Computed values

| crystal | case | functional | remark | result |
|---|---|---|---|---|
| a-InGaZnO₄ (cooling rate 270 K/ps) | Zn atom (bonded to 4 O at 1.90 to 2.01 Å) (the lower in coupling of 2 such), defect-free quenched configuration #5 | HSE06 on r²SCAN geometries | such values missed their lab check; a learned potential made the glass | C_Q (e²qQ/h) of ⁶⁷Zn -18.4 MHz |
| amorphous phase of In-Ga-Zn-O with 1:1:4 cation stoichiometry | Zn atom (bonded to 5 O; 3.61 Å from the defect) at an O vacancy (charge 0; the missing O was bonded to 1 In, 1 Ga and 1 Zn; nearest metals Ga at 1.4 Å, In at 1.8 Å, Zn at 2.5 Å, In at 3.5 Å and In at 3.5 Å) | DFT-r2SCAN | such values missed their lab check; a learned potential made the glass | C_Q (e²qQ/h) of ⁶⁷Zn 7.0 MHz; electric field gradient asymmetry parameter 0.36 |